* CsNaTiO3 (space group Cmcm), hydrogen dopant on an oxygen site (6-fold site), 1 out of 18: r²SCAN ΔE_sub 5.4 eV
* LaPd4Sn2 (space group P42/mnm), (001)-oriented surface, 8.5 Å thin film: HSE electron work function 4.3 eV
* Yb2O2S (space group P-3m1): EV93 optical transition energy (median) 7.983 eV
* Sc4GaC2Bi (space group P-6m2), (11-20)-oriented surface, 8.4 Å thin film: PET-OMat-S (machine-learned potential) surface energy per unit area 1.1 J/m^2
* YSc2PtGa3Ge2 (space group Amm2), neutral germanium vacancy defect, supercell of 36 atoms: GGA-PBEsol DOS near EF (about ±0.4 eV) 0.421 states/eV per atom
* Zn3SSe2 (space group Cc), (010) surface, 5.9 Å film: GGA-PBEsol electron affinity χ 3.7 eV
* B3N2As (space group P3m1): HSE DOS near EF (about ±0.4 eV) 0.058 states/eV per atom
* MnFeAl4 (space group P4/mmm), (101) surface, 11.3 Å film: GGA-PBEsol (remark: doubtful) electron work function 4.2 eV
* ZrNi2Al5 (space group C2/m), scandium dopant on a zirconium site, 1 out of 4: OFR2 DOS near EF (about ±0.4 eV) 0.332 states/eV per atom
* Y4SiAs2Se (space group I-4m2), sulfur dopant on an arsenic site (site 2 of 2), 1 out of 8: r²SCAN cell parameter a 5.806 Å, c-axis lattice parameter 11.60 Å, mean dopant-site bond length (CN = 6) 2.889 Å, relative change in volume per atom -0.825 %
* CrRu2 (space group C2/m), (001)-oriented surface, 12.0 Å thin film: BEEF-vdW DOS near EF (about ±0.2 eV) 1.169 states/eV per atom, spin polarization near the Fermi level 3.72 %, maximum local spin moment 2.055 μB
* Nb4NiInC2 (space group P-6m2): r²SCAN+rVV10 DOS near EF (about ±0.2 eV) 0.474 states/eV per atom